DFT (r2SCAN) gives TiV3O8 in Pm a cell length a of 5.753 Å, a b-axis lattice constant of 3.687 Å, a c of 8.871 Å, a calculated density of 2.901 g/cm³, a mean nearest-neighbour distance of 1.774 Å and a β angle of the conventional unit cell of 90.67 degrees.

DFT-PBEsol gives In5BP6 in C2/m (P = 15 GPa) a cell length a of 18.57 Å, a b-axis lattice constant of 3.594 Å, a c of 6.324 Å, a calculated density of 6.453 g/cm³, a mean nearest-neighbour distance of 2.358 Å and a shortest center-to-vertex distance in the In coordination polyhedron of 2.524 Å.